Rb4Th2(P2Se6)3 (space group P-1) / r2SCAN+rVV10 / average Bader charge of Rb: 0.83 e / average Bader charge of Th: 2.23 e / average Bader charge of P: 0.40 e / average Bader charge of Se: -0.57 e
monoclinic BaMo<sub>3</sub>(BO<sub>3</sub>)<sub>4</sub> (space group No. 5) / r2SCAN+U / first-order pressure coefficient of the electronic gap: 6.9 meV/GPa / calculated band-gap deformation potential dE_g/d ln V: -0.95 eV / calculated derivative of the smallest direct gap with respect to ln V: -0.95 eV / log-log slope of magnetic moment versus volume: 0.27 / bulk modulus: 138 GPa
hexagonal Cs<sub>2</sub>RbAs (space group No. 194) / HSE / calculated E<sub>g</sub>: 0.5 eV
monoclinic Cs<sub>5</sub>OsO<sub>6</sub> (space group No. 12) / r²SCAN / magnetic moment: 0.0 μ_B/atom